Calculated properties

## CHCF₂* → CCF₂* + H* on Ir(100)
harmonic transition-state theory on RPBE//rev-vdW-DF2 results
remark: the saddle has no imaginary mode on a rigid slab
log₁₀ of the forward rate constant k_f (s⁻¹) at 200 °C: 6.7
log₁₀ of the forward rate constant k_f (s⁻¹) at 300 °C: 7.9
log₁₀ of the forward rate constant k_f (s⁻¹) at 400 °C: 8.7
common logarithm of the rate constant of the back reaction in s⁻¹ per site, at 300 °C and unit coverages: 3.9